DFT results

compound & space group & functional & remark & atomic volume [Å3/atom] \\
\hline
Cd3ZnS4 & P-43m & SevenNet-0 (machine-learned potential) & - & 25 \\
GaMn & Pm-3m & PBE & not the ground state & 14 \\